DFT results

Crystal, Space group, System, Method, Result
V4NiGeC2, P-6m2, -, r2SCAN, ρλ along the worst axis 41.1 ×10⁻¹⁶ Ω m²
trigonal copper iron scandium oxide Cu2FeScO4, "P-3m1, No. 164", -, r2SCAN+U, largest sphere-integrated spin magnetisation 4.00 Bohr magnetons
Sr3Ag4In4, Immm, -, r2SCAN, Sr 4d PDOS at E_F (states/eV/Sr atom) 0.50; Ag 4d PDOS at E_F (states/eV/Ag atom) 0.040; In 5s PDOS at E_F (states/eV/In atom) 0.064; In 5p PDOS at E_F (states/eV/In atom) 0.45
Nb3Fe7CoAl, P3m1, -, r2SCAN, electronic DOS at the Fermi energy 0.72 per eV per atom
monoclinic potassium sodium chromium hydride KNa2CrH6, "P21/c, No. 14", -, r2SCAN, hull distance 36 meV atom⁻¹; cohesive energy 2.30 eV per atom; volumetric mass density 1.85 g/cm3
Y2MgCrO6, P-1, -, r2SCAN+U, DOS effective mass m_d* of the conduction band 5.4 mₑ; effective density of states in the conduction band at 300 K 3.2e+20 cm⁻³; CB1–CB2 separation within the CBM spin channel 1.47 eV; effective mass of holes 6.6 mₑ; hole density-of-states effective mass 9.9 mₑ; effective valence band density of states (300 K) 7.8e+20 cm⁻³
rhombohedral vanadium tungsten germanide V3W3Ge2, "R32, No. 155", -, r2SCAN, electronic DOS at the Fermi energy 0.38 per eV per atom
Ba2SrIn2As4, C2/m, -, GW (G₀W₀@r2SCAN), computed E_gap 0.85 eV
monoclinic C4H6Mn2O6, "P21/c, No. 14", -, r2SCAN+U+rVV10, elastic tensor component C44 19.2 GPa; elastic tensor component C55 11.0 GPa; elastic tensor component C66 35.4 GPa; elastic tensor component C15 7.8 GPa; elastic tensor component C25 6.6 GPa; elastic tensor component C35 -2.7 GPa
orthorhombic cesium rubidium copper arsenide CsRbCuAs, "Ama2, No. 40", -, HSE06, computed E_gap 1.79 eV
monoclinic Mg-Ag-Ga compound Mg12Ag2Ga5, "C2/m, No. 12", -, r2SCAN, d_NN(Ga–Ga) 2.68 Å; Mg–Ag nearest-neighbor distance 2.70 Å; Ag–Ga nearest-neighbor distance 2.72 Å; Mg–Ga nearest-neighbor distance 2.74 Å
orthorhombic Sc-Ir-Pd-Al compound Sc2IrPdAl4, "Amm2, No. 38", -, r2SCAN, number of electrons in occupied 3p states per Al atom 2.3; centroid of the occupied Al 3p PDOS (E_F = 0) -3.13 eV
LiSrC3O3N3, C2/c, -, r2SCAN, unsigned quadrupole coupling constant (QCC) of Sr 37.8 MHz; highest-frequency Sr NQR line 5.93 MHz
monoclinic TlNBr, "P21/c, No. 14", -, r2SCAN+rVV10, ⟨V_Bader⟩(Tl) 34.0 Å3; ⟨V_Bader⟩(N) 18.7 Å3; ⟨V_Bader⟩(Br) 37.5 Å3
orthorhombic Ni-Cu-Au compound NiCuAu, "Cmcm, No. 63", -, r2SCAN, mean imaginary dielectric constant ε₂ due to interband transitions at wavelengths of 800 to 2500 nm 34
monoclinic Zr-Co-Ga compound Zr2Co2Ga, "C2/c, No. 15", -, r2SCAN, largest sphere-integrated spin magnetisation 0.95 Bohr magnetons; average spin splitting in the highest 1 eV of occupied states 0.086 eV; mean spin-splitting energy over the first 1 eV of the unoccupied bands 0.068 eV; largest transport spin polarization 8 %; ΔE (lowest non-altermagnetic order minus lowest altermagnetic order) 7.7 meV per magnetic atom
tetragonal V-Mn-Ru compound V5Mn4Ru, "P4/mmm, No. 123", -, r2SCAN, mean imaginary dielectric constant ε₂ due to interband transitions at wavelengths of 800 to 2500 nm 36
rhombohedral strontium copper gold silicide Sr2CuAu6Si, "R-3m, No. 166", -, r2SCAN, width of the energy range where the principal components of Re ε differ in sign 0.00 eV; mean imaginary dielectric constant ε₂ due to interband transitions at wavelengths of 800 to 2500 nm 25
triclinic zinc indium vanadium oxide ZnIn2VO6, "P1, No. 1", -, r2SCAN+U, effective valence band density of states (300 K) 3.4e+20 cm⁻³; E(VB) − E(VB−1) in the spin channel of the valence-band maximum 1.13 eV; absolute VBM↑–VBM↓ separation 1.12 eV
orthorhombic Y-Ni-Ru compound Y6NiRu5, "Cmmm, No. 65", -, r2SCAN, electric field gradient V_zz at Ni 0.63 ×10²¹ V/m²; electric field gradient asymmetry η at the nickel nucleus 0.49; unsigned quadrupole coupling constant (QCC) of Ni 2.46 MHz; highest-frequency Ni NQR line 1.28 MHz
cubic Ta-Fe compound Ta3Fe, "Pm-3n, No. 223", -, r2SCAN, plasma energy 1.98 eV; Fermi-surface rms average of v_F 1.84 ×10⁵ m/s; electrical resistivity times electron MFP 26.1 ×10⁻¹⁶ Ω m²
tetragonal Ag4TeS4, "I4/m, No. 87", -, r2SCAN, Ag–S nearest-neighbor distance 2.44 Å; Te–S nearest-neighbor distance 2.62 Å
monoclinic La6As3P2Se, "C2/m, No. 12", -, r2SCAN+rVV10, avg. Bader charge (La) 1.67 e; avg. Bader charge (As) -1.70 e; avg. Bader charge (P) -1.77 e; avg. Bader charge (Se) -1.38 e
monoclinic manganese tin oxide Mn4SnO8, "C2/m, No. 12", Sn-119 Mossbauer data, r2SCAN, isomeric shift of Sn referred to CaSnO3 or SnO2 0.25 mm/s; electric quadrupole splitting at the tin nucleus -0.87 mm/s; electric field gradient V_zz at Sn 9.76 ×10²¹ V/m²; electric field gradient asymmetry η at the tin nucleus 0.70
PtCuZn, Imm2, -, r2SCAN, ⟨V_Bader⟩(Pt) 18.3 Å3; ⟨V_Bader⟩(Cu) 11.2 Å3; ⟨V_Bader⟩(Zn) 10.8 Å3
hexagonal yttrium bismuth arsenide Y2BiAs, "P63/mmc, No. 194", -, r2SCAN+rVV10, interband contribution to ε_2 at 0.5 eV 5.7; interband contribution to ε_2 at 0.75 eV 13; interband contribution to ε_2 at 1 eV 12; interband contribution to ε_2 at 1.25 eV 8.1; interband contribution to ε_2 at 1.5 eV 7.3; interband contribution to ε_2 at 2 eV 10
monoclinic AgGa2Te3I, "Cm, No. 8", -, r2SCAN+rVV10, E_f -0.36 eV per atom
tetragonal Nb-Ru-Al compound Nb4Ru5Al, "P4/mmm, No. 123", -, r2SCAN, unscreened Drude plasma energy 4.28 eV; lowest principal unscreened plasma frequency 2.13 eV; lowest plasmon energy 14.17 eV; total solar absorptance of an opaque surface 41 %; daylight transmission at 10 nm thickness 13 %; width of the energy range where the principal components of Re ε differ in sign 0.00 eV
tetragonal strontium lanthanum aluminum oxide Sr2LaAl2O7, "I4/mmm, No. 139", -, r2SCAN, electronic DOS at the Fermi energy 0.46 per eV per atom
Zn2Al, I4/mmm, -, r2SCAN, Zn 3d PDOS at E_F (states/eV/Zn atom) 0.010; Al 3p PDOS at E_F (states/eV/Al atom) 0.25
tetragonal titanium bismuth antimonide Ti4BiSb, "I4mm, No. 107", -, r2SCAN, ρλ along the worst axis 131 ×10⁻¹⁶ Ω m²; degree of spin polarization of the current 23 %
Ca6Rh2Sn, Immm, -, r2SCAN, electronic DOS at the Fermi energy 0.41 per eV per atom